Calculations on the homogeneous gas reaction GaF3 + SiCl2 → Ga(SiCl2F)F2 (bond insertion) with CCSD(T)//ωB97X-D3(BJ) yield a reaction enthalpy at 298 K of -229.7 kJ/mol.
Calculations on the gas-phase reaction CH3CH2SH + cyclo[NHSiH2NHSiH2] → CH3CH2SSiH2NHSiH2NH2 (second reactant: a molecular model of a silazane ring of two Si; surface modeled: silicon nitride) with ωB97M-V//ωB97X-D3(BJ) (remark: not checked against measurements; a structure keeps a stray imaginary mode) yield a reaction enthalpy at 298 K of -90.8 kJ/mol, a Gibbs energy of reaction at 100 °C and 1 bar of -35.3 kJ/mol, a Gibbs energy of reaction at 200 °C and 1 bar of -19.3 kJ/mol, a Gibbs energy of reaction at 300 °C and 1 bar of -3.3 kJ/mol and a Gibbs energy of reaction at 400 °C and 1 bar of 12.7 kJ/mol.
Calculations on the gas-phase reaction NiI2 → NiI + I with PBE0-D3(BJ) (remark: not checked against measurements; spin-orbit coupling is treated only roughly) yield a reaction enthalpy at 298 K of 240.3 kJ/mol and a reaction entropy at 298 K and 1 bar of 123 J/(mol K).
With PBE0-D3(BJ), we obtain for the gas-phase reaction SbI3 + HF → SbFI2 + HI (remark: not checked against measurements) a reaction enthalpy at 298 K of 50.5 kJ/mol and a reaction entropy at 298 K and 1 bar of 18 J/(mol K).
With ωB97M(2)//PBE0-D3(BJ), we obtain for the gas-phase reaction Al(CH3CH(CH3)O)Cl2 → Al(CH3CH(CH2)O)Cl + HCl (remark: not checked against measurements) a reaction enthalpy at 298 K of 242.2 kJ/mol.
Calculations on gas-phase abstraction from IrCl(CO)3 by atomic hydrogen to form Ir(CO)3 and HCl with PBE0-D3(BJ)//ωB97X-D3(BJ) (remark: the same calculation in ωB97M-V missed its lab check on transition metals' reaction enthalpies; strong spin-orbit coupling is left out) yield a reaction enthalpy at 298 K of -43.2 kJ/mol.
Calculations on the homogeneous gas-phase protolytic reaction between ScBr3 and HCOOH producing Sc(HCOO)Br2 and HBr with PBE0-D3(BJ)//ωB97X-D3(BJ) (remark: the same calculation in ωB97M-V missed its lab check on transition metals' reaction enthalpies) yield a reaction enthalpy at 298 K of -50.5 kJ/mol.
Calculations on the gas-phase reaction InH2Me → InH + CH4 with r2SCAN-D4//PBE0-D3(BJ) (remark: not checked against measurements) yield a reaction enthalpy at 298 K of -17.4 kJ/mol.
With CCSD(T)//ωB97X-D3(BJ), we obtain for the gas-phase ligand exchange ZrF4 + Zn(C2H5)2 → Zr(C2H5)F3 + Zn(C2H5)F (remark: not checked against measurements) a reaction enthalpy at 298 K of 109.2 kJ/mol.
Calculations on the gas-phase reaction CH3CH2CH2CH3 → CH3CH2CH2 + CH3 with r2SCAN+rVV10//PBE0-D3(BJ) (remark: not checked against measurements) yield a reaction enthalpy at 298 K of 338.3 kJ/mol.
With CCSD(T)//ωB97X-D3(BJ), we obtain for the gas-phase addition RuO4 + Si2H6 → RuO2(SiH3O)2 (remark: not checked against measurements) a reaction enthalpy at 298 K of -357.9 kJ/mol.
With CCSD(T)//PBE0-D3(BJ), we obtain for the gas-phase reaction (CH3)2NNH2 → CH3NNH2 + CH3 (remark: not checked against measurements) a reaction enthalpy at 298 K of 268.3 kJ/mol.
With r2SCAN-D4//ωB97X-D3(BJ), we obtain for gas-phase ligand exchange between WCl6 and AlH3 to form WHCl5 and AlH2Cl (remark: not checked against measurements) a reaction enthalpy at 298 K of -64.1 kJ/mol.
Calculations on the gas-phase reaction AlH(CH3)Cl → AlHCl + CH3 with ωB97M-V//PBE0-D3(BJ) in PySCF (remark: not checked against measurements) yield a reaction enthalpy at 298 K of 355.5 kJ/mol.
Calculations on the gas-phase reaction Si(CH3)2(N(CH3)2)2 + cyclo[OSiH2OSiH2OSiH2] → Si(CH3)2(N(CH3)2)(OSiH2OSiH2OSiH2N(CH3)2) (second reactant: a molecular model of a siloxane ring of three Si; surface modeled: silica) with r2SCAN-D4//ωB97X-D3(BJ) (remark: not checked against measurements) yield a reaction enthalpy at 298 K of -53.6 kJ/mol.
With ωB97M(2)//PBE0-D3(BJ), we obtain for the gas-phase reaction Al(tBu)Cl2 → AlHCl2 + Me2C=CH2 (remark: not checked against measurements) a reaction enthalpy at 298 K of 98.2 kJ/mol.
With ωB97M-V//PBE0-D3(BJ), we obtain for the gas-phase reaction ReO3Me + HF → ReO3F + CH4 (remark: not checked against measurements) a reaction enthalpy at 298 K of -56.3 kJ/mol, a Gibbs energy of reaction at 298 K and 1 bar of -55 kJ/mol, a Gibbs energy of reaction at 500 K and 1 bar of -53 kJ/mol and a Gibbs energy of reaction at 700 K and 1 bar of -51 kJ/mol.
Calculations on the gas-phase reaction SeCl2 + H2O → SeCl(OH) + HCl with r2SCAN-D4//PBE0-D3(BJ) (remark: not checked against measurements) yield a reaction enthalpy at 298 K of 33.4 kJ/mol.
With CCSD(T)//PBE0-D3(BJ), we obtain for the gas-phase reaction AsH2(hmds) → AsH + SiMe3(NHSiMe3) (hmds: bis(trimethylsilyl)amido) (remark: not checked against measurements) a reaction enthalpy at 298 K of 117.6 kJ/mol.
Calculations on the gas-phase reaction PtO2 → PtO + O with rev-vdW-DF2//PBE0-D3(BJ) (remark: not checked against measurements) yield a reaction enthalpy at 298 K of 535.9 kJ/mol.
With CCSD(T)//PBE0-D3(BJ), we obtain for the gas-phase reaction Al(C2H5)2(MeCp) → Al(C2H5)(MeCp)(CH2) + CH3 (remark: not checked against measurements) a reaction enthalpy at 298 K of 338.9 kJ/mol.
With RPBE//PBE0-D3(BJ), we obtain for the gas-phase reaction SiClI3 → SiClI2 + I a reaction enthalpy at 298 K of 230.1 kJ/mol.
With r2SCAN-D4//ωB97X-D3(BJ), we obtain for the vapor-phase conversion of RhCl(CO)2 and CH3 into Rh(CO)2 and CH3Cl by an abstraction mechanism (remark: the same calculation in ωB97M-V missed its lab check on transition metals' reaction enthalpies) a reaction enthalpy at 298 K of 61.7 kJ/mol.
Calculations on the homogeneous gas reaction PtCl2(CO)2 + SiCl2 → Pt(SiCl3)Cl(CO)2 (bond insertion) with ωB97M-V//ωB97X-D3(BJ) (remark: this method missed its lab check on transition metals' reaction enthalpies) yield a reaction enthalpy at 298 K of -263.8 kJ/mol, a Gibbs energy of reaction at 100 °C and 1 bar of -199.2 kJ/mol, a Gibbs energy of reaction at 200 °C and 1 bar of -180.8 kJ/mol, a Gibbs energy of reaction at 300 °C and 1 bar of -162.5 kJ/mol and a Gibbs energy of reaction at 400 °C and 1 bar of -144.3 kJ/mol.